First-principles data

PBE run on CaPbHf2O6 (No. 25) (remark: doubtful) finished: me* = 0.89 m₀
r2SCAN+rVV10 run on Ge3C2 (No. 44) finished: DOS near EF (about ±0.2 eV) = 0.145 states/eV per atom
PBE run on Ru2Cu5Al5 (No. 146), +1% equibiaxial strain in (0001) finished: strain component in the direction normal to (0001) = -0.734 %
TPSS run on ordered TiSi0.875Ge0.125 (No. 10), +2.4% [100] uniaxial strain finished: DOS near EF (about ±0.4 eV) = 0.585 states/eV per atom